When tetragonal BaPd₂Cd₂ (I4/mmm) is calculated with GGA-PBEsol, the incompressibility is 66 GPa.
When triclinic Hg₁₁MoTe₄S₈ (P1) is calculated with r2SCAN+rVV10, the formation energy from the elements is -0.12 eV atom⁻¹.